## Na adatom on free-standing monolayer 2H-MoTe2
dielectric-dependent range-separated hybrid r2SCAN results
remark: the defect holds the carrier little better than the perfect sheet does; a charge is only barely stable; such values missed their lab check
acceptor level (0/−1) above Ev: 1.79 eV
acceptor level (0/−1) below Ec: 0.11 eV
ε(0/-1) − E_vac: -3.61 eV

## wurtzite GaN (P63mc), Ge on N's site, net spin 3 μB at charge +2 and 2 μB at charge +1, in a metastable form at charge +1
DD-r2SCAN results
double donor level (+2/+1) above Ev: 1.04 eV
double donor level (+2/+1) below Ec: 2.65 eV

## C (Fd-3m), W on C's site
r2SCAN with HSE06 band edges results
remark: not converged with the cell's size; spin-orbit coupling matters here, and is left out; less sure for a partly filled d or f shell; the host's gap may be too narrow
acceptor level (0/−1) above Ev: 4.32 eV
acceptor level (0/−1) below Ec: 0.97 eV

## an adatom of Y on free-standing monolayer 2H-MoSe2
r2SCAN+rVV10 + spin-orbit coupling results
remark: the same atoms are lower as another defect; such values missed their lab check
donor level (+1/0) above Ev: 0.91 eV
donor level (+1/0) below Ec: 0.55 eV
ε(+1/0) − E_vac: -4.57 eV
acceptor level (0/−1) above Ev: 1.73 eV
acceptor level (0/−1) below Ec: -0.27 eV
ε(0/-1) − E_vac: -3.75 eV

## GaAl7N8 (Cm, No. 8), interstitial cobalt, ordered alloy
DD-RSH-CAM results
remark: a lower state may be missing; less sure for a partly filled d or f shell; a charge may not be stable; this method missed its lab check
transition level (+1/−2) above Ev: 5.81 eV
transition level (+1/−2) below Ec: 0.18 eV

## diamond-cubic Ge (Fd-3m), Au on Ge's site, net spin 0 μB at charge +1 and 1 μB at charge 0
DD-r2SCAN results
remark: the spin is unsure; depends on the cell's size
donor level (+1/0) above Ev: 0.09 eV
donor level (+1/0) below Ec: 0.61 eV
experiment: Ge (Fd-3m): defect level above the valence band = 0.043 eV (for Au, donor), defect level below the conduction band = 0.71 eV (for Au, donor, level E1)

## freestanding 2H-WSe2 (monolayer, 2% biaxial compressive strain) with one W interstitial inside the sheet
r2SCAN+rVV10 + spin-orbit coupling results
remark: the same atoms are lower as another defect; such values missed their lab check
double donor level (+2/+1) above Ev: -0.42 eV
double donor level (+2/+1) below Ec: 1.84 eV
ε(+2/+1) − E_vac: -5.45 eV
donor level (+1/0) above Ev: -0.08 eV
donor level (+1/0) below Ec: 1.50 eV
ε(+1/0) − E_vac: -5.10 eV

## N on O's site in amorphous InGaZnO4 of low density (5.24 g/cm³), at an O site originally bonded to Ga at 1.86 Å, Ga at 1.88 Å, Zn at 2.04 Å
r2SCAN meta-GGA results
remark: a learned potential made the glass; not checked against measurements, and a related check on crystals missed; one site in one model
transition level (+1/−1) above Ev: 0.80 eV

## β-trisilicon tetranitride, lead substituting for silicon
HSE06 hybrid DFT results
remark: spin-orbit coupling matters here, and is left out; the host's gap may be too narrow
transition level (0/−2) above Ev: 3.23 eV
transition level (0/−2) below Ec: 2.54 eV

## an adatom of Zr on free-standing monolayer 2H-WS2
dielectric-dependent range-separated hybrid r2SCAN results
remark: such values missed their lab check
double donor level (+2/+1) above Ev: 0.62 eV
double donor level (+2/+1) below Ec: 2.30 eV
ε(+2/+1) − E_vac: -5.81 eV

## lead on the boron site in freestanding monolayer h-BN
rev-vdW-DF2 results
remark: such values missed their lab check
donor level (+1/0) above Ev: -0.39 eV
ε(+1/0) − E_vac: -6.36 eV
acceptor level (0/−1) above Ev: 1.51 eV
ε(0/-1) − E_vac: -4.46 eV

## I adatom on free-standing monolayer 2H-MoS2
r2SCAN+rVV10 + spin-orbit coupling results
remark: such values missed their lab check
donor level (+1/0) above Ev: 0.06 eV
donor level (+1/0) below Ec: 1.67 eV
ε(+1/0) − E_vac: -6.06 eV
acceptor level (0/−1) above Ev: 1.43 eV
acceptor level (0/−1) below Ec: 0.30 eV
ε(0/-1) − E_vac: -4.70 eV

## hexagonal lanthanum sesquioxide (P-3m1, No. 164), germanium–vacancy complex (Ge_{La}–Va_{O}), minimum-energy configuration at every charge state
r2SCAN meta-GGA results
remark: not checked against measurements
transition level (+1/−1) above Ev: 3.35 eV
pressure derivative of the (+1/-1) level position above the valence-band maximum: 15 meV/GPa
pressure coefficient of the (+1/-1) transition level relative to the conduction band, as depth below the CBM: -13 meV/GPa

## tetragonal lead(II) titanate (P4mm, No. 99), interstitial chromium
r2SCAN with HSE06 band edges results
remark: a lower state may be missing; less sure for a partly filled d or f shell; a charge may not be stable; an unsure finite-size correction; the host's gap is unsure
transition level (+5/+4) above Ev: 0.14 eV
transition level (+5/+4) below Ec: 2.92 eV
transition level (+4/+3) above Ev: 0.24 eV
transition level (+4/+3) below Ec: 2.81 eV

## lead zirconate titanate 50/50 (R3m, No. 160), interstitial sodium
r2SCAN with HSE06 band edges + a polaron self-interaction correction results
remark: a lower state may be missing; the host's gap is unsure
donor level (+1/0) above Ev: 3.29 eV
donor level (+1/0) below Ec: 0.59 eV

## a vacancy of Ge in free-standing monolayer GeS (puckered)
dielectric-dependent range-separated hybrid r2SCAN results
remark: the defect holds the carrier little better than the perfect sheet does; an unsure charge correction; such values missed their lab check
double donor level (+2/+1) above Ev: -0.38 eV
double donor level (+2/+1) below Ec: 3.84 eV
ε(+2/+1) − E_vac: -6.53 eV